Calculated properties

[HSE06 ΔSCF on r²SCAN+rVV10 geometries] amorphous SiO2 surface at a coverage of 4.1 OH per nm², O atom (in a molecule with no bond to the surface; bonded to C and Si; one of 4 alike) of intact adsorbed Si(OEt)4, coverage 0.69 per nm² (remark: not checked against measurements; one small patch, and a learned potential made the glass; the surface is metastable, as it has a lower form): O 1s CLS (ref. O bonded to C and Si in Si(OEt)4 gas) = 0.36 eV
[harmonic transition-state theory on r²SCAN+rVV10//rev-vdW-DF2] the reaction Ir(CH2CHCH2)(CH2CCH2)* → Ir(CH2CHCH2)* + CH2CCH2* on Si-terminated IrSi(011) (axes b < a < c) (remark: the same calculation in rev-vdW-DF2 missed its lab check on barriers): log10(k1/s⁻¹), forward step, T = 200 °C = 4.1, log10(k1/s⁻¹), forward step, T = 300 °C = 5.7, log10(k1/s⁻¹), forward step, T = 400 °C = 6.8, log10 of the reverse reaction rate per site in s⁻¹ at unit coverages and 300 °C = 7.2
[ωB97M-V/SMD//B3LYP-D4] the intermediate in the aqueous cleavage of the Ge-N bond of Ge(OH)3-NH2 (a cluster model of the oxidised surface of a nitride of Ge) by HF, 3 further explicit waters, etchant at 1 mol/L, associative path; at this point: adduct: WBI of the Ge–N bond to the leaving group = 0.49, IAO partial charge of the central Ge = 1.76 e, IAO atomic charge on the departing N atom = -0.76 e, Ge-F WBO (newly formed bond) = 0.49
[RPBE ΔSCF on r²SCAN+rVV10 geometries] bare, unpassivated (001) surface of the C54 polymorph of TiSi2, C atom (in C4F3; bonded to 2 C, and to Si and Ti of the surface) of reacted hexafluorobutadiene (split into C4F3 (on Si and Ti) and 3 × F (on Ti)), coverage 0.64 per nm² (remark: not checked against measurements; the thin slab distorts; the surface is metastable, as it has a lower form; other products may be lower): core-level C 1s binding-energy shift (relative to C bonded to 2 C and F in gaseous C4F6, after adding the adsorbate-free surface's work function) = -6.59 eV
[r2SCAN meta-GGA] amorphous ZrO2 sandwiched between TiN(001) electrodes, with extra oxygen at an areal density of 5.2 atoms/nm², interface 2 (remark: one small model of the interface; the same calculation in HSE06 failed its lab check): electron barrier height ΦB,n at the electrode/oxide interface = 1.62 eV
[HSE06-D3(BJ)//r²SCAN+rVV10] unpassivated β-Si3N4 (0001) surface, etch step CH2F2(g) → CH2F (on 1 N) + F (on 1 Si) (CH2F2 breaking its C-F bond), 1.50 nm² cell (remark: the surface is metastable, as it has a lower form): calculated band gap of the thin slab before the reaction step, including surface states = 3.77 eV, vacuum-referenced highest occupied eigenvalue of the slab prior to the step = -6.76 eV, LUMO level of the slab before the etch step (E_vac = 0) = -2.99 eV, calculated thin-slab bandgap (transition state, surface states included) = 1.39 eV, calculated post-reaction thin-slab bandgap (products adsorbed, surface states included) = 2.68 eV
[r2SCAN meta-GGA] w-ZnO with 8.33% Al and 4.17% compensating vacancies on the cation sublattice, stress-free, one quasi-random Zn42Al4O48 cell, single domain (remark: not checked against measurements): elastic constant C11 = 194 GPa, elastic constant C12 = 113 GPa, elastic constant C13 = 99 GPa, elastic constant C33 = 199 GPa, elastic constant C44 = 38 GPa
[DFT (PBEsol)] a 3-atom Ru cluster on Ta(110), lowest form found, unreacted with the surface (remark: the same calculation in r2SCAN+rVV10 missed its lab check): cluster binding energy per atom vs. separated adatoms on the surface (positive = bound) = -0.07 eV, ΔE for detaching one adatom to infinite separation on the surface = -0.02 eV, formation energy per atom relative to the bulk metal = 0.11 eV, Eb/n relative to isolated gas-phase atoms (positive = bound) = 7.66 eV
[rev-vdW-DF2] hydroxylated α-Al2O3(0001), with 15.3 bridging OH per nm², band of the Si-Cl stretch of Cl bonded to Si (mixed with the motion of the slab's own bonds; one mode per cell) at the reacting site after the step O-H* + SiH2Cl2 → O-SiH2Cl* + HCl, 1.4 nm² cell (remark: the product may have lower forms): d_avg of the bonds involved in the stretching mode = 2.107 Å
[r²SCAN+rVV10] bilayer of MoSSe (Se-Mo-S from the bottom) on MoSSe (S-Mo-Se from the bottom) with its upper layer shifted 5/12 of the cell's long diagonal from AbA AbA stacking, sites lettered from the bottom, anions in capitals, AbA BcB is at 1/3 (remark: not checked against measurements): relative stacking energy (AbA BcB set to zero) = 7.47 meV per unit cell, interlayer gap Δz between the interfacial atomic planes = 3.367 Å, Δφ (electrostatic potential in vacuum, above minus below) = -23.1 mV
[optB88-vdW//rev-vdW-DF2] the reaction Co(acac)* + O* → Co(CH3C(O)CHC(CH2)O)* + OH* on Co(0001), acac: acetylacetonate (remark: this method puts whole depositions too far uphill): ΔE of reaction with adsorbates at infinite separation = 0.03 eV
[HSE06 on r²SCAN geometries] amorphous In-Ga-Zn-O (In:Ga:Zn = 5:1:3), O atom (bonded to 2 In and 1 Zn; 3.91 Å from the defect) at interstitial H (charge -1; as H on metal; nearest metals In at 2.0 Å, In at 2.0 Å, Zn at 2.4 Å, Zn at 2.8 Å and In at 3.6 Å) (remark: such values missed their lab check; a learned potential made the glass; usually not the lowest form at this charge): ¹⁷O quadrupole coupling constant (C_Q) = 4.01 MHz
[transition-state theory on rev-vdW-DF2//r²SCAN+rVV10] pristine TiN(100), reaction Mo(NMe2)4 → C8H23MoN4* + H* (by C-H scission, on the surface's metal atoms; Mo(NMe2)4 = tetrakis(dimethylamido)molybdenum) at a full inhibitor layer of aniline (bound by aniline → C6H6N* + ½ H2; 4.5 per nm²), less one molecule per cell,, 1.78 nm² cell, gas at 10 Pa (remark: not checked against measurements; assumes that the H is carried off; from a constrained structure, not a true saddle; other bonds change too; with estimated vibrations): log₁₀ of the net reaction rate per surface site (s⁻¹) at 150 °C, side reactions ignored = -20.2, log₁₀ of the net reaction rate per surface site (s⁻¹) at 250 °C, side reactions ignored = -17.6, log₁₀ of the net reaction rate per surface site (s⁻¹) at 350 °C, side reactions ignored = -15.9
[r2SCAN meta-GGA] Σ67 (972)[-111] symmetric tilt grain boundary in bcc Mo (remark: this method missed its lab check): excess energy of the grain boundary per unit area = 2.019 J/m^2, Vxs/A = 0.22 Å
[r²SCAN+rVV10] antipolar orthorhombic (Pbca) ZrO2 with La on 3.12% of the cation sites and Ta on 3.12% of the cation sites, stress-free, one quasi-random Zr30LaTaO64 cell (remark: not checked against measurements): shortest cell edge in the pseudocubic setting = 5.049 Å, intermediate axis length of the pseudocubic unit cell = 5.098 Å, long-axis lattice parameter of the pseudocubic cell = 5.269 Å
[PBE0-D3(BJ)//ωB97X-D3(BJ)] entrance-channel complex of the gas-phase RhCl(PF3)2 + N2H4 → Rh(NH2)2Cl(PF3)2 oxidative addition, singlet (remark: not checked against measurements): H_rel (298 K, separated reactants as zero) = -155.5 kJ/mol
[r2SCAN meta-GGA] HfN (Fm-3m), Na on Hf's site, rich limits set by the pure elements or spontaneous vacancies, ignoring other compounds (remark: not checked against measurements): solution energy of Na under Hf-rich conditions, relative to bulk Na = 0.58 eV, solution energy of Na under N-rich conditions, relative to bulk Na = -0.30 eV
[HSE06 on r²SCAN geometries] amorphous In-Zn-O with In:Zn = 1:5, Zn atom (bonded to 4 O; 2.70 Å from the defect) at interstitial H (charge +1; as a hydroxyl; nearest metals Zn at 2.5 Å, Zn at 2.5 Å, Zn at 2.5 Å, Zn at 2.6 Å and Zn at 2.7 Å) (remark: such values missed their lab check; a learned potential made the glass): ⁶⁷Zn quadrupolar coupling constant C_Q = 18.3 MHz
[ωB97M-V/SMD//B3LYP-D4 with no outer waters] the aqueous conversion of [Cu(C7H6N2)(H2O)2]⁺ (distorted T-shaped, singlet, ligand bound by 1 ring N, protonated at ring N) to [Cu(C7H6N2)(H2O)]⁺ (linear, singlet, ligand bound by 1 ring N, protonated at ring N), balanced by liquid water; ligand, in any protonation state: benzimidazole (remark: not checked against measurements): standard free energy change ΔG° at 25 °C = -2.5 kJ/mol
[r²SCAN-D4//ωB97X-D3(BJ)] gaseous Ta(NEt2), name: (diethylamido)tantalum (remark: not checked against measurements; not a one-electron transition, so may not be a spectrum's first strong band): first vertical ionization energy = 6.33 eV
[r²SCAN on r²SCAN+rVV10 geometries] pristine NiAl(110), intact adsorbed TiCl4, coverage 1.08 per nm²: work function with the adsorbate present = 4.90 eV
[r²SCAN with semicore states] amorphous In2O3, In atom (bonded to 5 O at 2.05 to 2.44 Å), defect-free, quenched sample 4 (remark: such values missed their lab check, which had only other elements; a learned potential made the glass): C_Q (e²qQ/h) of ¹¹⁵In = 157 MHz
[r2SCAN meta-GGA] amorphous In-Zn-O with In:Zn = 1:3, O atom (bonded to 4 In; 3.81 Å from the defect) at an O vacancy (charge 0; the missing O was bonded to 2 In and 2 Zn; nearest metals Zn at 1.6 Å, Zn at 1.8 Å, In at 1.9 Å, In at 2.8 Å and Zn at 2.9 Å) (remark: not checked against measurements; a learned potential made the glass; with the core hole its sign may differ): initial-state O 1s core-level binding energy shift relative to the O average in the defect-free film = -0.06 eV, change in the atom's initial-state O 1s binding energy on introducing the defect = -0.09 eV
[r²SCAN on r²SCAN+rVV10 geometries] a-HfAl2O5, reaction Al-O + NH3 → Al-NH2 + H-O of one molecule with one Al-O bond, at one 1.79 Å bond picked as typical, with the attacked Al bonded to 4 O, and the leaving O to 1 Al and 2 Hf at angles of 120° and 128° to the bond (remark: not checked against measurements; a learned potential made the glass; other bonds change too; the search is unsure in glasses with a metal): energy of the molecular precursor state relative to the gas-phase molecule plus the empty glass = 0.38 eV
[PBE0-D3(BJ)//ωB97X-D3(BJ)] gaseous Mo(SiH3)F5, name: pentafluoro(silyl)molybdenum (remark: not checked against measurements): first vertical ionization energy = 10.54 eV, IE_ad (rearranged cation structure) = 6.81 eV, EA_v = 2.79 eV, EA (adiabatic) = 3.54 eV, vertical detachment energy of the anion = 4.24 eV
[RPBE at r²SCAN's lattice] wurtzite zinc monoxide (P63mc, #186), N(O)–H(i) complex, charge 0, Cs symmetry, local vibrational mode: the highest of 3, mainly a stretch of N-H: harmonic frequency ω = 3248 cm⁻¹
[DD-PBE0] an O vacancy in amorphous Ga2O3, 32 sampled sites that can trap electrons, Fermi level at the conduction band minimum (remark: a learned potential made the glass; not checked against measurements): proportion of sites with a stable charge of 0 = 100 %
[harmonic transition-state theory on optB88-vdW//rev-vdW-DF2] RuO3(OH)* dissociation into RuO3* and OH* on Ru(10-11) (remark: the same calculation in rev-vdW-DF2 missed its lab check on barriers; a bond is so stretched that an adsorbate may be little more than its pieces): log10(k1/s⁻¹), forward step, T = 200 °C = 9.3, log10(k1/s⁻¹), forward step, T = 300 °C = 10.1, log10(k1/s⁻¹), forward step, T = 400 °C = 10.6
[rev-vdW-DF2] the reaction SiH3SiH2SiH2* → SiH3SiH2* + SiH2* on Si-terminated NbSi2(10-12) (remark: this method missed its lab check): intrinsic activation energy of the surface step, from the adsorbed reactant = 0.37 eV
[r2SCAN meta-GGA] monoclinic zirconium(IV) oxide, C(Zr), neutral, C relaxed off the site, like an interstitial beside a vacancy: C off-site displacement Δr = 1.32 Å
[RPBE//rev-vdW-DF2] CH3CHCH adsorbed at the Ru/Si-terminated (110) face of CsCl-type RuSi (remark: the same calculation in rev-vdW-DF2 missed its lab check): formation energy with CH4(g) and H2(g) as reference states = 3.53 eV
[r2SCAN meta-GGA] Cu(fcc)/W(bcc, 2 ML)/Cu(fcc) stack in the (111)/(110)/(111) orientation, listed from the bottom up, matched at 9:7:9 surface cells, strained by up to 1.7%, each crystal's close-packed rows turned from the last one's by 7° then 7°, the two leads aligned (remark: this method missed its lab check; an idealized interface): work of adhesion Wad at the W/upper Cu interface = 3.74 J/m^2